{"formula": "hydroxylated α-cristobalite SiO2(101) (single silanols, 4.9 OH/nm²)", "case": "band of the O-H stretch of weakly hydrogen-bonded OH bonded to Hf and Si (one mode per cell) at the reacting site after the step O-HfCl3* + iPrOH → O-HfCl2(OiPr)* + HCl (earlier: HfCl4 binds at O-H and loses Cl as HCl), slab model with a cell area of 1.6 nm²", "xc": "PBEsol", "remark": "another conformer than in r2SCAN+rVV10; the product may have lower forms", "mean internuclear distance r of the bonds taking part in the stretch [Å]": 0.996}